First-principles data

NiSi (nickel monosilicide) (Pnma), Ga$_\text{Si}$ center, MnP prototype, 96 atoms in the defect-free supercell
functional: r2SCAN meta-GGA
remark: so small an offset may be numerical
Ga off-site displacement: 0.06 Å